DFT results

formula; symmetry; system; functional; remark; result
Mg2VO4; Fd-3m; Pd substituting for V, 1 in 4; PBEsol+SOC; doubtful; "electronic density of states near the Fermi level (within about 0.4 eV) 0.447 states/eV per atom; total spin moment per cell 1.128 μ_B; maximum site-projected spin moment 0.521 μ_B; maximum absolute local orbital moment 0.018 μ_B"
Ca2Pt3AlGe4; P-4m2; neutral Pt vacancy (4-fold site), 30 atoms per supercell; r²SCAN+SOC; -; electronic density of states near the Fermi level (within about 0.4 eV) 0.374 states/eV per atom
Sr4Mn3ReSi4; I-42m; -; GGA-PBEsol; -; "electronic density of states near the Fermi level (within about 0.4 eV) 0.708 states/eV per atom; spin polarization near E_F -9.75 %; Hill shear modulus 23.52 GPa; E_Hill 55.61 GPa; ω_max(Γ) of the simulation cell 379.3 cm⁻¹; maximum site-projected spin moment 2.297 μ_B"
La3Co2Ge4; C2/m; Si substituting for Ge (3-fold site), 1 in 12; r²SCAN; -; electronic density of states near the Fermi level (within about 0.4 eV) 0.584 states/eV per atom
Y4ScAs5; I4/m; Hf substituting for Sc, 1 in every 4 substituted; HSE; -; electronic density of states near the Fermi level (within about 0.4 eV) 0.093 states/eV per atom
SrIr2In2; I4/mmm; -; OFR2; -; electronic density of states near the Fermi level (within about 0.4 eV) 0.528 states/eV per atom
Mg2Sc3Cu; P4/mmm; Pb substituting for Mg, 1 in 8; MS0; -; electronic density of states near the Fermi level (within about 0.4 eV) 0.791 states/eV per atom
Ti4InGeN2; P-6m2; S substituting for N, 1 in 8; HSE; -; electronic density of states near the Fermi level (within about 0.4 eV) 0.467 states/eV per atom
HfZrNiSi3; Pm; -; HLE17; -; electronic density of states near the Fermi level (within about 0.4 eV) 0.653 states/eV per atom
MgScAu; P-62m; Zn substituting for Au (next to 3 Mg and 6 Sc), 1 in every 9 substituted; LDA; -; electronic density of states near the Fermi level (within about 0.4 eV) 0.837 states/eV per atom
V9Te8; P1; -; r²SCAN+D3(BJ)-ATM; -; electronic density of states near the Fermi level (within about 0.4 eV) 0.612 states/eV per atom
TiVSi; P4/nmm; -; MS1; -; electronic density of states near the Fermi level (within about 0.4 eV) 0.543 states/eV per atom